At the DD-PBE0 level, a peroxide defect formed by hole self-trapping (charge state +2) in amorphous In-Ga-Zn-O (In:Ga:Zn = 3:2:1) (on atoms within a few Å of an O site at the top of the valence band, originally bonded to Ga at 2.01 Å, In at 2.12 Å, In at 2.12 Å, Zn at 2.15 Å, Fermi level at the conduction band minimum, against the perfect film) (remark: a learned potential made the glass; not checked against measurements, and a related check on crystals missed; one site in one model) shows a defect formation energy, q = +2 of 4.18 eV.